DFT results

Task: estimate the PBE0-D3(BJ)//ωB97X-D3(BJ) result for the gas-phase dissociation SeH(vinyl) → SeH + C2H3 (remark: not checked against measurements).
Answer: ΔE_diss(0 K) 3.10 eV

Q: What does harmonic transition-state theory on optB88-vdW//rev-vdW-DF2 give for the reaction Ru(C6H6)(chd)* → Ru(cyclo[CH2CHCHCHCHCH])(C6H6)* + H* on Ru(0001) precovered with 7.5 H per nm² (1.59 nm² cell, chd: 1,3-cyclohexadiene) (remark: the same calculation in rev-vdW-DF2 missed its lab check on clean surfaces' barriers; any barrier to entering the layer is left out; may be too fast, as any rise to the separated fragments isn't counted)?
A: The log10 of the unblocked reaction probability per gas-surface encounter at 300 °C (no blocking by the layer) is -0.5.

Q: What does transition-state theory on r2SCAN+rVV10 give for the ligand transfer F* + Hhfac → hfac* + HF, which hands hfac to a top Hf atom (originally bonded to 6 F) on glassy HfOF2 (1.39 nm^2 surface supercell) (remark: this method missed its lab check on barriers; a higher saddle may lie on the way; one site of one small amorphous model; the barrier may be largely the molecule's release from another site; the products lie above the transition state)?
A: The log10 of the rate coefficient in s⁻¹ for crossing the activation barrier from the adsorbed state, 150 °C is -3.1, the log10 of the rate coefficient in s⁻¹ for crossing the activation barrier from the adsorbed state, 250 °C is -0.1 and the log10 of the rate coefficient in s⁻¹ for crossing the activation barrier from the adsorbed state, 350 °C is 1.9.

Task: estimate the HSE result for an O vacancy in amorphous Ga-Zn oxide (Ga:Zn = 1:2) (156-atom sample no. 7) (remark: a learned potential made the glass; not checked against measurements; corrected for the glass's own relaxation).
Answer: effective long-range hopping barrier with the deepest site as energy zero, charge +2 1.62 eV

Q: What does rev-vdW-DF2 give for CCHCHCHCHCC* dissociation to CCHCHCCHCC* + H* at the (110) surface of molybdenum (remark: not checked against measurements)?
A: The reaction energy at infinite separation of the adsorbed species is -0.28 eV.

Q: What does ωB97M-V/SMD//B3LYP-D4 give for the first saddle point on the reaction path for Al–Sb bond rupture by HCl in water-solvated Al(OH)2(H2O)-SbH2 (cluster model for AlSb) (3 further explicit waters, etchant at 1 mol/L, its parts already together, a path on which the metal first binds the new group; at this point: Al-Cl forms)?
A: The bond order (Wiberg) of the Al–Sb linkage to the departing fragment is 0.93, the IAO partial charge of the central Al is 1.17 e, the IAO-derived partial atomic charge on the Sb being displaced is -0.01 e and the Wiberg bond index of the forming Al–Cl bond is 0.23.

Q: What does DD-RSH-CAM give for an iron atom occupying a zirconium lattice site in ordered Hf0.5Zr0.5O2 (space group No. 65) (remark: this charge state isn't settled)?
A: The nearest-neighbour distance dNN of Fe (neighbour: O), charge -4 is 2.12 Å and the off-center displacement of Fe (charge state -4) is 0.00 Å.

Task: estimate the rev-vdW-DF2//r2SCAN+rVV10 result for O3 on hydroxylated β-Ga2O3(010) (5.8 terminal and 5.8 bridging OH per nm²) (0.73 intact molecules per nm²) (remark: not checked against measurements).
Answer: energy of adsorption, negative when adsorption is favorable -0.38 eV

Q: What does transition-state theory on ωB97M-V//r2SCAN+rVV10 give for the reaction C4H4N* + H* → pyrrole at a full inhibitor layer of pyrrole (bound by pyrrole + OH* → C4H4N* + H2O; 3.3 per nm²) on amorphous HfO2 with 6.7 OH/nm² (simulation cell cross-section 1.19 nm²) (remark: r2SCAN+rVV10 missed its lab check on layers' densities and losses; one patch of a glass that a learned potential made; the loss may only thin the layer)?
A: The log10 of the net rate per site in s⁻¹ at 150 °C, ignoring competing reactions is 4.2, the log10 of the net rate per site in s⁻¹ at 250 °C, ignoring competing reactions is 6.5, the log10 of the net rate per site in s⁻¹ at 350 °C, ignoring competing reactions is 7.8 and the log10 of the net rate per site in s⁻¹ at 450 °C, ignoring competing reactions is 8.5.

Task: estimate the ωB97M-V//ωB97X-D3(BJ) result for the gas-phase dissociation Al(nBu)Cl2⁻ → Al(nBu)Cl + Cl⁻ (remark: not checked against measurements).
Answer: dissociation energy D_0 2.30 eV

Q: What does r2SCAN-D4//ωB97X-D3(BJ) give for the reaction WH2Cl3(g) → WH2Cl2(g) + Cl(g) (remark: not checked against measurements; a structure keeps a stray imaginary mode)?
A: The ΔE_diss(0 K) is 3.69 eV.

Q: What does r2SCAN+rVV10//rev-vdW-DF2 give for the reaction HCHO* → CH2* + O* on Si-terminated Mo3Si(110) (remark: not checked against measurements)?
A: The reaction energy at infinite separation of the adsorbed species is -0.85 eV.

Task: estimate the optB88-vdW//rev-vdW-DF2 result for cyclo[CH(O)CHCHCHCHCHCHCH] adsorbed on Cu(111) (remark: the same calculation in rev-vdW-DF2 missed its lab check).
Answer: formation energy relative to H2O(g), CH4(g) and H2(g) 9.96 eV

Q: What does r2SCAN on r2SCAN+rVV10 geometries give for a C atom (in C6H16NSi; bonded to 3 H and C; one of 4 alike) of reacted SiH3(NiPr2) (split into C6H16NSi (on Co and Si) and H (on Co and Si)) on uncovered (111) face of CoSi2 with a terminal silicon–cobalt–silicon trilayer (at a coverage of 0.91/nm²) (remark: other products may be lower)?
A: The ground-state partial charge on C from Bader analysis is -0.02 e, the Bader charge of C with the core hole (hole charge included) is -1.14 e, the Bader electrons gained by the adsorbate upon core-hole creation (overestimates the charge transfer) is 0.39 and the range of initial-state C 1s core-level shifts among like atoms (max − min) is 0.24 eV.

Task: estimate the r²SCAN result for a boron atom occupying a nitrogen lattice site in 2H-aluminum nitride (q = +4, B displaced from the lattice site on relaxation, similar to a vacancy–interstitial complex).
Answer: B off-centering distance d_off 1.87 Å

Q: What does optB88-vdW//rev-vdW-DF2 give for CH2NH* → CH2N* + H* on Ni/Si-terminated NiSi(111) (remark: the same calculation in rev-vdW-DF2 missed its lab check)?
A: The ETS − EIS, with the adsorbed reactant as initial state is 1.54 eV and the apparent activation energy relative to the gas-phase reactant is -0.86 eV.

Task: estimate the optB88-vdW//rev-vdW-DF2 result for adsorbed AlH2(CH3) on Al-terminated RuAl(100) (remark: the same calculation in rev-vdW-DF2 missed its lab check).
Answer: Ead (negative = bound) -2.39 eV and formation energy, ΔE_form, using solid Al, CH4 gas and H2 gas as references -0.98 eV

Task: estimate the r2SCAN on HSE06 geometries result for a sulfur-vacancy complex in diamond cubic silicon (space group No. 227) (charge +1, spin 1/2, about Cs symmetry, nucleus: Si with 4 Si at 2.35 to 2.36 Å, 3.81 Å from the atom with the most spin).
Answer: local spin population from Voronoi analysis 0.037 electrons

Task: estimate the r2SCAN with half a core hole result for an O atom (neighbours Ga at 2.02 Å (which has 5 O), In at 2.07 Å (5 O), In at 2.10 Å (5 O)) in In-Ga-O in the amorphous phase (In:Ga at. ratio 1:1) (melt-quench model no. 1, without defects, 1 eV smearing, energy calibration from the experimental ZnO peak position) (remark: not checked against measurements; a learned potential made the glass).
Answer: X-ray absorption cross-section σ at O K-edge peak 1 of 5 1.03 Mb, σ_abs at O K-edge peak 2 of 5 0.65 Mb, σ_peak (O K-edge XAS, peak 3 of 5) 0.80 Mb, O K-edge XAS peak cross-section (peak 4 of 5) 0.80 Mb and O K-edge XAS peak cross-section (peak 5 of 5) 0.82 Mb

Task: estimate the optB88-vdW//r2SCAN+rVV10 result for an inhibitor layer of 1,2-ethanedithiol (bound by ethanedithiol → C2H5S2* + H*, opening a bond of the surface) on amorphous SiO2 with 4.1 OH per nm² (1.45 nm² cell) (remark: r2SCAN+rVV10 missed its lab check on layers' densities and losses; one patch of a glass that a learned potential made; sensitive to the site; the slab has a lower form; this layer may not form).
Answer: saturation coverage, until sites run out or further molecules gain over 1.3 eV less than the first 3.4 molecules per nm²

Q: What does rev-vdW-DF2 give for CHCC adsorbate on PtSi(011) with Si termination, indexed with axes b < a < c?
A: The d_min(C–Si), adsorbate C to surface Si is 1.79 Å, the largest C-C bond length inside the adsorbate is 1.35 Å and the C–H bond length in the adsorbate is 1.09 Å.

Q: What does RPBE//r2SCAN+rVV10 give for the reaction C2H4(g) → C2H4* (addition to dangling bonds; one C atom bonds to the bare site) at a bare Si atom on 4H-SiC(11-20) with all other sites capped by H (co-adsorbed H on an adjacent C, slab supercell with 1.07 nm² surface area per side) (remark: not checked against measurements)?
A: The reaction energy from separated reactants to product is -0.25 eV.

Q: What does r²SCAN give for oxygen vacancy (V_O) close to the interface between amorphous HfO2 and amorphous In2O3 (2.0 Å into the amorphous HfO2 from interface 1, total charge +2, reaction: H in the O vacancy + H on a nearby anion → the vacancy + H2) (remark: one path at one site in one model; the H2 is bound to the site; not checked against measurements)?
A: The ETS − EIS is 0.88 eV.

Task: estimate the scalar-relativistic r2SCAN result for an isolated pair of neutral Ag and Hg atoms (lowest electronic state found).
Answer: HOMO level at 0.4 Å separation -5.26 eV, HOMO level at 0.45 Å separation -4.09 eV, HOMO level at 0.5 Å separation -6.23 eV, HOMO level at 0.6 Å separation -2.74 eV, HOMO level at 0.7 Å separation -2.54 eV and HOMO level at 0.8 Å separation -3.52 eV

Task: estimate the r²SCAN result for an O atom (bonded to 3 In; 2.70 Å from the defect) at an O vacancy holding one H (charge +1; as H on metal; the missing O was bonded to 4 In; nearest metals In at 2.1 Å, In at 2.2 Å, In at 2.3 Å, In at 3.0 Å and Ga at 3.3 Å) in In-Ga-O in the amorphous phase (In:Ga at. ratio 3:1) (remark: such values missed their lab check; a learned potential made the glass).
Answer: ¹⁷O QCC (C_Q) 5.04 MHz and quadrupole asymmetry parameter η 0.49

Q: What does r2SCAN+rVV10//rev-vdW-DF2 give for the reaction Rh(hfac)* → Rh(CF3C(O)CC(CF3)O)* + H* on Rh(111) (hfac: hexafluoroacetylacetonate) (remark: this method puts whole depositions too far uphill; the slab's lower magnetic state isn't used)?
A: The reaction energy at infinite separation of the adsorbed species is -0.19 eV.

Q: What does LDA give for Y-doped, O-deficient anatase TiO2 (2 Y_Ti + 1 V_O in 16 f.u.) (lowest-energy configuration found, zero stress, space group Pm, axes of the ideal anatase cell with a ≤ b) (remark: not checked against measurements; the anatase cell is probably only metastable; functionals disagree on whether it's polar; the cell is polar, so this may be a frozen ferroelectric's response; includes local shifts around the defects)?
A: The formal-charge ionic polarization is 1.9 μC cm⁻².

Q: What does r²SCAN give for cleavage on the (311) plane of Ir (space group Fm-3m) (cut between atomic planes 1.16 Å apart) (remark: not checked against measurements)?
A: The ideal work of separation to form two surfaces relaxed with (1×1) periodicity is 6.27 J/m2, the ideal work of separation W_sep to create two unrelaxed surfaces is 6.75 J/m2, the maximum traction under rigid separation is 41.5 GPa, the displacement jump at peak traction is 0.5 Å and the ideal work of separation per severed bond (no relaxation) is 0.74 eV.

Q: What does harmonic transition-state theory on r2SCAN+rVV10//rev-vdW-DF2 give for *SiH3N(C(CH3)(NCH3))(CH3) → *Me-amd + *SiH3 on NiSi2(111) (Si-term.) (Me-amd: N,N'-dimethylacetamidinate) (remark: the same calculation in rev-vdW-DF2 missed its lab check on barriers; it probably has a faster way to split)?
A: The log10 kf(200 °C) in s⁻¹ is 8.4, the log10 kf(300 °C) in s⁻¹ is 9.1, the log10 kf(400 °C) in s⁻¹ is 9.5, the log10 kb (s⁻¹ per site, unit coverages) at 300 °C is 0.4 and the log10 of the fraction of gas-phase collisions with the surface that lead to reaction at 300 °C is -0.3.

Task: estimate the r²SCAN result for Al at the Cu/β-Si3N4 coincidence phase boundary, (111) plane of Cu against (0001) plane of β-Si3N4 (0.50 nm² of interface per solute atom, surface cell ratio 9:1, relative rotation 0°, residual Si3N4 strain -0.3% / -0.3%) (remark: this method missed its lab check; an idealized interface, with no sites tried inside the Si3N4; may not be fully relaxed; the conductor would break within itself first; the fracture surfaces are metastable).
Answer: free-surface minus interface segregation energy per solute atom (Rice-Wang, negative = embrittling), with the solute on the Cu fracture surface 0.20 eV and change in the Griffith work of interfacial separation due to the solute (solute on the Cu fracture surface) 0.06 J/m2

Task: estimate the transition-state theory on r2SCAN+rVV10 result for the reaction Hf(NMe2)4 → C8H23HfN4* + H* (by C-H scission, on the surface's metal atoms; Hf(NMe2)4 = tetrakis(dimethylamido)hafnium) at a full inhibitor layer of acetic acid (bound by AcOH → C2H3O2* + ½ H2; 5.6 per nm²) on bare TiN(100) (1.78 nm² cell, gas at 10 Pa) (remark: not checked against measurements; from a constrained structure, not a true saddle; its electronic state is in doubt; with estimated vibrations).
Answer: Ea(from adsorbed state, 250 °C) in the Arrhenius rate law 2.97 eV, log10(A / s⁻¹) for the reaction from the adsorbed state at 250 °C 7.8 and log10 k_fwd (k_fwd in s⁻¹, adsorbed reactant) at 250 °C -20.8

Task: estimate the HSE result for the K adatom defect in free-standing monolayer phosphorene (remark: such sites, shapes and spins missed their lab check).
Answer: M_tot (spin only, q = +1) 0.0 μ_B, d_min(K–P) in charge state +1 3.28 Å, out-of-plane height of K above the monolayer's outer atomic plane in the +1 charge state 2.64 Å, net Bader charge of K in the +1 charge state 0.90 e, M_tot (spin only, q = 0) 1 μ_B and d_min(K–P) in charge state 0 3.22 Å